Simulation summary

1. interface of KxAg1−xTaO3 (x = 0.5) with KTaxNb1−xO3 (x = 0.5) grown on SrTiO3(001): a dielectric-dependent hybrid+SOC (remark: this method failed a lab check: barrier for electrons) electron barrier from the first layer into the second -0.474 eV
2. Ge/AlAs0.625P0.375 on GaAs0.9375P0.0625(110): HSE06+SOC hole barrier from the first layer into the second 1.410 eV, theoretical first layer's gap 0.699 eV, theoretical second layer's gap 1.998 eV
3. HfRu/GaN(000-1): r²SCAN interface energy 1.85 J/m²
4. Cmcm Gd3NbO7(100) on Cc Cu2GeS3(010): r2SCAN+rVV10 work of separation 1.34 J/m², shortest distance across 1.78 Å
5. YNi2(100) covered by ThTe(110): r2SCAN+rVV10 work of separation 2.51 J/m², shortest distance across 2.49 Å, contact potential -1.34 eV
6. V6C5(0001)/WS2(0001) interface: r2SCAN+rVV10 with HSE06 band edges (remark: this method failed a lab check: a barrier's change between two metals on one substrate) electron barrier 0.57 eV, hole barrier 0.93 eV
7. Pr2O2Te(101) covered by Mg2Sn(111): r2SCAN+rVV10 work of separation 1.07 J/m², shortest distance across 1.93 Å, interface dipole 1.72 eV
8. V2H/Si(110): r2SCAN with HSE06 band edges (remark: this method failed its lab check) electron barrier 0.48 eV, hole barrier 0.64 eV
9. MoS2 monolayer covered by Si2N2O(100): r2SCAN+rVV10 (remark: carriers leaked into the film; this method missed its lab check) electronic permittivity of the film along the normal 3.03
10. PdS2/WS2 vdW heterojunction: HSE06 with r2SCAN's spin-orbit shift theoretical lower sheet's gap 2.044 eV, theoretical upper sheet's gap 2.214 eV
11. I-42d CuInTe2(110) on F-43m GaSb(110): HSE valence offset (film less substrate) -0.33 eV
12. Pd/Ga2AsP(110): r2SCAN with HSE06 band edges (remark: this method failed a lab check: a barrier's change between two contacts on one III–V crystal; this method failed a lab check: a barrier's change between two nitrides or other such compounds on Si or Ge) electron barrier 1.26 eV, hole barrier 0.54 eV